{"formula": "monoclinic Ti5N2(310) slab", "sg": "C2/c", "xc": "DFT (r2SCAN)", "surface energy per unit area [J/m2]": 2.45}
{"formula": "tetragonal YCoGa5(001) slab", "sg": "P4/mmm", "xc": "DFT (r2SCAN)", "remark": "on the YGa side of (001), with the saddle 0.13 eV below the gas", "dissociative adsorption barrier of gas-phase H2O (r2SCAN) [eV]": 0.00}
{"formula": "tetragonal Cd4MnTe5(210) slab", "sg": "I-4", "xc": "r2SCAN+rVV10", "ionization potential (IP) [eV]": 5.55}
{"formula": "tetragonal Cu2HgSnTe4", "sg": "I-42m", "case": "point defect Vac_Cu^{×}", "xc": "r2SCAN+rVV10", "change in net spin moment caused by a single vacancy [μ_B]": 0.00}
{"formula": "trigonal RbInSb", "sg": "P-3m1", "xc": "r2SCAN+rVV10", "magnetization M [μB per atom]": 0.00}
{"formula": "Be2Si2AsP3", "sg": "C2", "xc": "DFT (r2SCAN)", "cell volume per atom [Å3/atom]": 17.2}
{"formula": "monoclinic Ca4Ni3C5", "sg": "C2/m", "xc": "DFT (r2SCAN)", "shear modulus [GPa]": 35, "modulus of elasticity [GPa]": 94}
{"formula": "monoclinic YAl7N8", "sg": "Cm", "xc": "DFT (r2SCAN)", "B_0 [GPa]": 188}